First-principles data

crystal  case  functional  remark  result
Si  C_Si–Bi_Si center, charge -1, Cs but nearly C3v symmetry, local vibrational mode: the highest of 2  DFT-r2SCAN  -  harmonic wavenumber 762 cm-1; harmonic wavenumber (64-site cell, one k-point) 778 cm-1; harmonic wavenumber (¹³C in place of ¹²C at the defect's C) 737 cm-1
reaction SiH₂(SH)(g) + e⁻ → SiH₂⁺(g) + SH(g) + 2e⁻  -  CCSD(T)//ωB97X-D3(BJ)  not checked against measurements  thermochemical threshold energy at 0 K 11.90 eV
bare W(110)  bis(ethylcyclopentadienyl)ruthenium adsorbed on a full inhibitor layer of 3-hexyne (bound by hexyne → C6H9* + ½ H2; 3.4 per nm²), 1.48 nm² cell  r²SCAN+rVV10  not checked against measurements  molecular adsorption energy (negative if bound) -0.75 eV
bare TiN(100) slab  reaction Zr(NMe2)4 → Zr(NMe2)3* + NMe2* (Zr(NMe2)4 = tetrakis(dimethylamido)zirconium), 1.16 nm² supercell, gas pressure 10 Pa  transition-state theory on r²SCAN+rVV10  this method missed its lab check on sticking probabilities; crowded by its periodic images; with estimated vibrations  log10 of the prefactor of the reaction from the adsorbed state in s⁻¹ (250 °C) 12.3; log10 of the rate constant of the reaction from the adsorbed state in s⁻¹ (250 °C) 1.7